Calculated properties

Task: estimate the DFT-PBEsol result for a (110)-oriented orthorhombic Bi2HgCaBa surface (Cmc2_1) (d_slab = 9.4 Å).
Answer: ionization energy 4.03 eV